Formula & Case & Theory & Remark & Result \\
\hline
(100)-oriented orthorhombic HfO$_2$ on amorphous SiO$_2$ & Si atom (bonded to 4 O at 1.58 to 1.62 Å; 6.0 Å from the defect's centre; 3.4 Å into the amorphous SiO2 from the interface) at interstitial O (charge 0; 6.2 Å into the amorphous SiO2 from the interface) in a stack & HSE06 ΔSCF & atoms' shifts narrowly missed their lab check; one small model of the interface; the frozen core made Si's shifts 12% too large in test molecules & ΔBE(Si 2p) vs. the interior mean of defect-free amorphous SiO$_2$ 0.09 eV \\
gaseous TaCl & name: tantalum monochloride & PBE0-D3(BJ)//ωB97X-D3(BJ) & not checked against measurements; includes a large, rough spin-orbit shift; a ground state's spin is unsure & vertical IE 7.36 eV; IP_ad 7.27 eV \\